compound; system; method; remark; isotropic HFCC of niobium-93 [MHz]
monoclinic zirconium(IV) oxide; Nb–vacancy defect pair (Nb_Zr–V_O), charge +2, spin 1/2, on the O site with 3 Zr at a mean 2.09 Å, about C1 symmetry, nucleus: Nb with 6 O at 1.93 to 2.24 Å, part of the defect and with the most spin; PBEsol on HSE06 geometries; "transition-metal guests' couplings missed their lab check; much of the isotropic part may be the PAW potential's error; the PAW potential put a test molecule's isotropic part far off; the orbital term is left out, and may be large"; 174